Computed values

[LDA] TaMoS4 in P-6m2, neutral Mo vacancy, 24-atom cell: electronic density of states near the Fermi level (within about 0.4 eV) = 0.691 states/eV per atom
[r2SCAN] beta-LiPb in Pm3̄m: electronic density of states near the Fermi level (within about 0.4 eV) = 0.330 states/eV per atom
[PBEsol] ScGeSb in P4/nmm (remark: doubtful): electronic density of states near the Fermi level (within about 0.4 eV) = 0.662 states/eV per atom
[HSE06] Ti₃CrAl₂C₂ in P3m1, point defect Zr(Ti) (site 3 of 3), 1 in 12: electronic density of states near the Fermi level (within about 0.4 eV) = 0.313 states/eV per atom
[HSE06] MnFeSi₄ in P4/mmm, point defect Ga(Si) (next to 4 Mn and 1 Si), 1 in 36: electronic density of states near the Fermi level (within about 0.4 eV) = 0.075 states/eV per atom, spin polarisation near the Fermi level = 3.36 %, total spin magnetic moment of the cell = 6.904 μ_B, highest spin magnetic moment among all atomic sites = 1.318 μ_B
[r2SCAN+D4] Cu5ZnO8 in F-43m, neutral Cu vacancy (4-fold site), 28-atom cell: electronic density of states near the Fermi level (within about 0.4 eV) = 0.396 states/eV per atom, spin polarisation near the Fermi level = 80.96 %, total spin magnetic moment of the cell = 13 μ_B, highest spin magnetic moment among all atomic sites = 0.936 μ_B
[r2SCAN] ScFeGa₃ in Pm3̄m, point defect Zn(Ga) (10-fold site), 1 in 18: electronic density of states near the Fermi level (within about 0.4 eV) = 0.481 states/eV per atom, spin polarisation near the Fermi level = -27.12 %, total spin magnetic moment of the cell = 10.76 μ_B, highest spin magnetic moment among all atomic sites = 2.120 μ_B
[HSE06] CaZnIn in P31m, point defect Ag(Zn), 1 in 9: electronic density of states near the Fermi level (within about 0.4 eV) = 0.486 states/eV per atom
[OFR2] SrCu2O3 in Cmmm, C substituting for O (6-fold site), 8.33% C: electronic density of states near the Fermi level (within about 0.4 eV) = 0.424 states/eV per atom
[BEEF-vdW] Hf₅CuZn₄ in P4/mmm, neutral point defect Va(Zn) (site 2 of 2), 40-atom cell: electronic density of states near the Fermi level (within about 0.4 eV) = 0.730 states/eV per atom
[PBEsol] Ti2GaN in P63/mmc: electronic density of states near the Fermi level (within about 0.4 eV) = 0.428 states/eV per atom
[optB88-vdW] HfPdCu in P4/nmm: electronic density of states near the Fermi level (within about 0.4 eV) = 0.344 states/eV per atom
[PBEsol] YNi₂Ga in P6₃/mmc, neutral point defect Cᵢ, 32-atom cell: electronic density of states near the Fermi level (within about 0.4 eV) = 0.605 states/eV per atom
[r2SCAN] Ti₃Nb₂Ru₆Al in Pmm2, neutral point defect Va(Ti) (next to 1 Al, 1 Nb, 8 Ru and 4 Ti), 24-atom cell (remark: doubtful: the average over energy may be far from the value at the Fermi level itself, and can even change the other way): electronic density of states near the Fermi level (within about 0.4 eV) = 0.333 states/eV per atom
[rev-vdW-DF2] ZrNbSn₂Te₇Se in Pm: electronic density of states near the Fermi level (within about 0.4 eV) = 0.495 states/eV per atom, alloy formation enthalpy from the Pm parent compounds ZrNbSn₂Te₈ and ZrNbSn₂Se₈ = -10.90 meV/atom
[rVV10] Hf2TiSe4Te2 in C2/m, Y substituting for Hf, 1 in 6: electronic density of states near the Fermi level (within about 0.4 eV) = 0.320 states/eV per atom